Calculated properties

Ru(0001)-p(2×2)-O (θ = 1/4, hcp sites), C atom (bonded to H, 2 C and Mg; one of 5 alike) of intact adsorbed MgCp2, 0.99 nm⁻² coverage by PBEsol ΔSCF on r²SCAN+rVV10 geometries (remark: its lab check passed, but had no case like this; partly dissociated, with a bond stretched by over 18%) => Fermi-referenced C 1s XPS binding energy calibrated to a single measured peak 284.22 eV
α-AlF3 [R-3c], interstitial N by r²SCAN with HSE06 band edges (remark: a lower state may be missing; the guest may have taken a host atom's site; a further charge may be stable) => lowest stable net charge -3 e